DFT results

Within r²SCAN + SOC, free carriers (electrons) in cadmium oxide (CdO) (space group P3m1, No. 156) (remark: The undoped crystal's own electrons and holes change the coefficient by 10 μV/K or more up to 10¹⁸ per cm³ at 300 K, up to 10¹⁸ at 600 K and up to 10¹⁹ at 900 K, and the second set's often at heavier doping and lower temperature too. Those values hang on the gap, and on giving electrons and holes the same relaxation time. r2SCAN usually makes a gap too narrow. HSE06 gives these bands a gap of 1.04 eV) is found to have a Seebeck coefficient α for a doping density of 1e+18/cm³ at 600 K of -116 μV K⁻¹ and a Seebeck coefficient α for a doping density of 1e+19/cm³ at 600 K of -104 μV K⁻¹.
Free carriers (electrons) in Sr$_2$Ca$_2$Bi$_2$O (space group I4/mmm, No. 139) was studied in HSE06 + SOC, where its Seebeck coefficient α for a doping density of 1e+18/cm³ at 600 K equals -415 μV K⁻¹, its Seebeck coefficient α for a doping density of 1e+19/cm³ at 600 K equals -225 μV K⁻¹ and its Seebeck coefficient α for a doping density of 1e+20/cm³ at 600 K equals -81 μV K⁻¹.